DFT results

| Formula | Case | Functional | Remark | Desorption energy of the gas-phase product [eV] |
|---|---|---|---|---|
| amorphous SiO2 with a surface OH density of 4.1 nm⁻² | etch step (*O)SiF3 + HCOOH(g) → *OH + SiF3(OCHO)(g) (HCOOH breaking the last Si-O back bond; once the site has reacted with 2 HF), Si site with initial Si-F bond lengths of 1.56, 1.57 and 1.57 Å and Si-O of 1.60 Å, cleavage of the 1.60 Å bond, 1.45 nm² surface cell | rev-vdW-DF2//r2SCAN+rVV10 | not checked against measurements; a better way to the gas may need less; one patch of a glass that a learned potential made; one site of one small amorphous model; the surface is metastable, as it has a lower form | 0.33 |